DFT results

orthorhombic dimolybdenum carbide (Mo2C) in Pbcn, interstitial manganese diffusion, axes a < c < b by optB86b-vdW on r²SCAN geometries (remark: not checked against measurements; a lower path may be missing) -> activation energy for migration in the [001] direction 0.95 eV, migration barrier in all three dimensions 0.95 eV, solution energy at the highest saddle point, relative to bulk Mn 4.60 eV
ScAl in Pm-3m, La migration by the vacancy mechanism, starting from La on Al's site and a vacancy of Al, whose lowest pair has La moved to Sc's site by RPBE on r²SCAN geometries (remark: not checked against measurements; the whole cell distorts, so it may depend on the cell's size; an upper bound; activation energies built on it missed their lab check) -> migration barrier in all three dimensions 2.80 eV, highest saddle-point energy for solute jumps, relative to the most stable solute–vacancy pair 1.87 eV
cubic rhodium aluminide (RhAl) in Pm-3m, vacancy-mediated migration of lanthanum, on the Al sublattice, in a pair with one Al vacancy by PBEsol on r²SCAN geometries (remark: not checked against measurements; an upper bound; activation energies built on it missed their lab check) -> migration barrier in all three dimensions 2.09 eV, highest saddle-point energy for solute jumps, relative to the most stable solute–vacancy pair 0.25 eV
hexagonal Ti2AlN in P63/mmc, interstitial tin diffusion by r2SCAN (remark: not checked against measurements) -> migration barrier within the (001) plane 1.24 eV, upper bound on the migration barrier for three-dimensional diffusion 12.98 eV, solution energy at the highest saddle point, relative to bulk Sn 3.40 eV
TiSi in Pnma, Ag migration by the vacancy mechanism, on Ti's site, paired with a vacancy of Ti, axes b < c < a by PBEsol on r²SCAN geometries (remark: not checked against measurements; activation energies built on it missed their lab check) -> activation energy for migration in the [010] direction 3.23 eV, upper bound on the migration barrier for three-dimensional diffusion 3.73 eV, highest saddle-point energy for solute jumps, relative to the most stable solute–vacancy pair 2.02 eV
orthorhombic iridium monosilicide (IrSi) in Pnma, vacancy-mediated migration of lithium, at a Si lattice site with a paired Si vacancy, cell axes ordered b < a < c by optB86b-vdW on r²SCAN geometries (remark: not checked against measurements; activation energies built on it missed their lab check) -> activation energy for migration in the [010] direction 0.78 eV, upper bound on the migration barrier for three-dimensional diffusion 1.52 eV, highest saddle-point energy for solute jumps, relative to the most stable solute–vacancy pair 0.16 eV
hexagonal molybdenum phosphide (MoP) in P-6m2, vacancy-mediated migration of beryllium, on the Mo sublattice, in a pair with one Mo vacancy by PBEsol on r²SCAN geometries (remark: not checked against measurements; a structure wasn't relaxed in its final electronic state; an upper bound; activation energies built on it missed their lab check) -> migration barrier within the (001) plane 3.97 eV, upper bound on the migration barrier for three-dimensional diffusion 4.24 eV, highest saddle-point energy for solute jumps, relative to the most stable solute–vacancy pair 3.01 eV
cubic aluminum (Al) in Fm-3m, vacancy-mediated migration of lanthanum, on the Al sublattice, in a pair with one Al vacancy by r2SCAN (remark: not checked against measurements) -> migration barrier in all three dimensions 0.82 eV, highest saddle-point energy for solute jumps, relative to the most stable solute–vacancy pair 0.06 eV, vacancy–solute binding energy, positive for attraction 0.72 eV
diffusion of the interstitial O in bulk MnP-type NiSi by PBEsol (remark: not checked against measurements; some host atoms leave their sites in the lowest form) -> activation barrier for migration 0.55 eV
diffusion of the interstitial H in bulk B20 CoSi by r2SCAN (remark: this method missed its lab check) -> activation barrier for migration 0.95 eV
hexagonal molybdenum monocarbide (MoC) in P-6m2, vacancy-mediated migration of osmium, on the C sublattice, in a pair with one C vacancy by r2SCAN (remark: not checked against measurements; activation energies built on it missed their lab check) -> migration barrier within the (001) plane 3.27 eV, upper bound on the migration barrier for three-dimensional diffusion 4.49 eV, highest saddle-point energy for solute jumps, relative to the most stable solute–vacancy pair 3.27 eV
WSi2 in I4/mmm, Os migration by the interstitial mechanism by PBEsol on r²SCAN geometries (remark: not checked against measurements) -> migration barrier within the (001) plane 2.66 eV, migration barrier in all three dimensions 3.01 eV
hexagonal vanadium aluminum carbide (V2AlC) in P63/mmc, vacancy-mediated migration of yttrium, on the Al sublattice, in a pair with one Al vacancy by optB86b-vdW on r²SCAN geometries (remark: not checked against measurements; an upper bound; activation energies built on it missed their lab check) -> migration barrier within the (001) plane 0.71 eV, highest saddle-point energy for solute jumps, relative to the most stable solute–vacancy pair 0.18 eV
cubic yttrium oxide in Ia-3, interstitial indium diffusion, path: the lowest for long-range travel, charge +1 by PBEsol (remark: not checked against measurements) -> migration energy ΔEm 0.91 eV, migration volume (positive if pressure raises the barrier) 4.4 Å³, strain derivative of the migration barrier for biaxial strain in the (001) plane (tensile positive), minimum over orientations -100 meV/%, rate of change of the diffusion barrier with equibiaxial tensile strain in the (001) plane, highest value over orientations 25 meV/%, lowest (signed) strain coefficient of the migration energy among orientations, under uniaxial tension along [110] -40 meV/%, largest (most positive) strain coefficient of the migration energy among orientations, under uniaxial tension along [110] 35 meV/%
MgO in Fm-3m, Ca migration by the vacancy mechanism, path: the lowest for long-range travel, on Mg's site, paired with a vacancy of Mg, charge -2 by r2SCAN (remark: not checked against measurements) -> migration energy ΔEm 2.35 eV, migration volume (positive if pressure raises the barrier) 3.0 Å³, strain derivative of the migration barrier for biaxial strain in the (001) plane (tensile positive), minimum over orientations -154 meV/%, rate of change of the diffusion barrier with equibiaxial tensile strain in the (001) plane, highest value over orientations 13 meV/%, lowest (signed) strain coefficient of the migration energy among orientations, under uniaxial tension along [110] -215 meV/%, largest (most positive) strain coefficient of the migration energy among orientations, under uniaxial tension along [110] 69 meV/%
Ni adatom on Ni/Si-terminated δ-Ni2Si(101), unreconstructed, termination with the lowest surface energy by r2SCAN (remark: this method missed its lab check on pure metals' adatoms; a lower path may exist; may include the magnetism of the slab's underside; uses lower magnetic states in which it wasn't relaxed) -> Em (⊥ [010]) 1.24 eV, diffusion activation energy normal to [010], including the defect formation energy, for the stoichiometric crystal at 300 °C 1.88 eV
diffusion of the interstitial H along the coincidence interface of NiAl(110) with Si-terminated 3C-SiC(111), matched at 10:14 surface cells, rotated by 10.9°, SiC strained by 1.4% and -0.6% by PBEsol (remark: the same calculation in r2SCAN missed its lab check; an idealized interface) -> migration barrier Em, [001] direction 0.68 eV, migration barrier Em, [1-10] direction 0.81 eV, excess migration barrier over bulk for the easiest direction 0.12 eV, migration barrier in the easiest direction minus the bulk's, plus the segregation energy -0.48 eV
cubic niobium carbide (NbC) in Fm-3m, interstitial vanadium diffusion by RPBE on r²SCAN geometries (remark: not checked against measurements; the ideal crystal is unstable in this method) -> migration barrier in all three dimensions 1.01 eV, solution energy at the highest saddle point, relative to bulk V 7.19 eV
cubic hafnium carbide (HfC) in Fm-3m, vacancy-mediated migration of indium, on the C sublattice, in a pair with one C vacancy by r2SCAN (remark: not checked against measurements; activation energies built on it missed their lab check) -> migration barrier in all three dimensions 3.72 eV, highest saddle-point energy for solute jumps, relative to the most stable solute–vacancy pair 2.21 eV
Si atom adsorbed on the Si-terminated (112) surface of MoSi2 (space group C11b), lowest-energy surface reconstruction found within the (1×1) cell by PBEsol (remark: the same calculation in r2SCAN missed its lab check on pure metals' adatoms; a lower path may exist; may depend on the cell's size; this form of the face wouldn't be stable in equilibrium) -> hopping barrier along [11-1] 0.87 eV
hexagonal hafnium diboride (HfB2) in P6/mmm, vacancy-mediated migration of rhodium, on the Hf sublattice, in a pair with one Hf vacancy by RPBE on r²SCAN geometries (remark: not checked against measurements; activation energies built on it missed their lab check) -> migration barrier within the (001) plane 4.72 eV, upper bound on the migration barrier for three-dimensional diffusion 8.04 eV, highest saddle-point energy for solute jumps, relative to the most stable solute–vacancy pair 2.23 eV
diffusion of the pair of substitutional Mg and a vacancy on Ni sites in bulk CsCl-type NiAl by r2SCAN (remark: not checked against measurements) -> activation barrier for migration 2.84 eV
trigonal Ni2Al3 in P-3m1, vacancy-mediated migration of potassium, on the Al sublattice, in a pair with one Al vacancy by RPBE on r²SCAN geometries (remark: not checked against measurements; an upper bound; activation energies built on it missed their lab check) -> migration barrier within the (001) plane 3.26 eV, upper bound on the migration barrier for three-dimensional diffusion 3.90 eV
diffusion of the interstitial O in bulk CoSi2 by RPBE+D4 (remark: the same calculation in r2SCAN missed its lab check) -> activation barrier for migration 0.88 eV